With GGA-PBEsol, we obtain for a (101)-oriented surface of Pd4As (palladium arsenide) [P-421c, No. 114] (7.6 Å thick) a surface energy of 1.61 J/m2.
With PET-OMat-S (machine-learned potential), we obtain for an Al(Cd) center (next to 4 S) in Cd3Pb3S4Se2 [Cm, No. 8] (1-in-9 replacement) a substitution energy of -0.91 eV.
Calculations on a (001)-oriented surface of Ba2CuO4 (barium copper oxide) [I4/mmm, No. 139] (12.8 Å thick) with mBEEF yield a density of states within about 0.2 eV of the Fermi level of 0.528 states/eV per atom.
Calculations on intermetallic Mg8Ga (001) [I4/mmm, No. 139] (6.6 Å thick) with WC yield a density of states within about 0.2 eV of the Fermi level of 0.562 states/eV per atom.
Calculations on KRbH2I4 [I422, No. 97] with AM05 yield a volume of 38.2 Å³/atom.
Calculations on hexagonal diamond Si [P63/mmc] with r²SCAN yield a lattice constant a of 3.829 Å, a lattice constant c of 6.337 Å, a density of 2.318 g/cm³, a mean distance to the nearest neighbour of 2.351 Å and a mean distance from Si to its 4 nearest neighbours of 2.355 Å. Experimentally, Si (P63/mmc) has a = 3.8, c = 6.28 Å (δ-Si, α-La type, decompressed from β-Si). Experimentally, Si (cubic, Fd-3m) has a density of 2300 kg/m³.
Calculations on In2GeSTe2 (110) [I4mm, No. 107] (8.9 Å thick) with r²SCAN+SOC (remark: doubtful: the cell's symmetry or starting geometry may have kept it from a lower structure) yield a density of states within about 0.2 eV of the Fermi level of 0.356 states/eV per atom.
Calculations on the (001) surface of YGeBi [Cmcm] (10.4 Å film) with vdW-DF-cx yield a density of states within about 0.2 eV of the Fermi level of 0.458 states/eV per atom.
With HSE, we obtain for intermetallic Ca8AuBi5 [I-4, No. 82] a computed widest gap near the Fermi level of 0.828 eV and a computed gap between filled and empty levels of 0.828 eV.
Calculations on HfSc2SiO7 [Cm, No. 8] with GGA-PBEsol yield a static permittivity of 11.7.
Calculations on a neutral Mg vacancy in MgCd2ZnO4 [P1] (32-atom cell, from the pure elements) with r²SCAN yield a defect formation energy of 9.00 eV.
Calculations on the (11-20) surface of FrLuSe2 [R-3m] (8.2 Å film) with r²SCAN+rVV10 yield a surface energy of 0.57 J/m2.
Calculations on the (110) surface of MgPtAgGa [F-43m] (6.7 Å film) with r²SCAN yield a mean distance to the nearest neighbour of 2.674 Å, a distance between the film's outermost nuclei of 4.876 Å and a shortest distance between two atoms of 2.591 Å.
Calculations on a (001)-oriented surface of NbNiGe (niobium nickel germanide) [I4/mmm, No. 139] (19.3 Å thick) with optB86b-vdW (remark: doubtful: it includes the strain energy of another functional's geometry) yield a surface energy of 2.17 J/m2.
Calculations on Hf3SSe5 [Cm, No. 8] with r²SCAN+D3(BJ) yield a volume of 24.7 Å³/atom.
Calculations on a neutral V(W) center in WNb2S5Se [Cm, No. 8] (36-atom supercell) with r²SCAN+D3(BJ) yield a mean outward shift of the defect site's first shell of neighbours of 0.113 Å and a largest shift of a host atom of 0.180 Å.
With HSE03, we obtain for intermetallic PtNi2CuAl4 (110) [P4mm, No. 99] (10.3 Å thick) a density of states within about 0.2 eV of the Fermi level of 0.301 states/eV per atom.
With GGA-PBEsol, we obtain for a (110)-oriented slab of intermetallic Ti2TaIr (thickness ≈ 9 Å, Rh substituted for the outermost Ir) a density of states within about 0.2 eV of the Fermi level of 0.992 states/eV per atom.
With rVV10, we obtain for a two-dimensional crystal of Ca2HgI4 (calcium mercury iodide) [R-3m, No. 166] (layer count 1) an electron affinity of 3.06 eV.
With GGA-PBEsol, we obtain for SnGe4C (010) [Cm, No. 8] (7.6 Å thick) an ionization energy of 4.49 eV.
Calculations on the (100) surface of Ti3B4 [Immm] (7.6 Å film) with r²SCAN yield a density of states within about 0.2 eV of the Fermi level of 0.426 states/eV per atom.
With GGA-PBEsol, we obtain for intermetallic La2Pd6Sn (10-10) [P-3m1, No. 164] (9.9 Å thick) a computed band gap of 0.00 eV.
With r²SCAN, we obtain for a Zn(Cu) center in HCuOF [P21/c, No. 14] (1-in-8 replacement) a net spin moment of the cell of 1 μB and a largest spin moment on one atom of 0.725 μB.
Calculations on a S(N) center (site 1 of 3) in SrMg2CrN4 (strontium magnesium chromium nitride) [Pmn21, No. 31] (1-in-16 replacement) with MGGAC yield a net spin moment of the cell of 0.982 μB and a largest spin moment on one atom of 0.919 μB.